First-principles data

Calculations on UBe13 (uranium beryllide) (Fm-3c, #226) with DFT (r2SCAN) yield a ΔHf of -0.12 eV atom⁻¹. In the lab, it shows a formation enthalpy of -39.3 kcal/mol (298 K, solution calorimetry).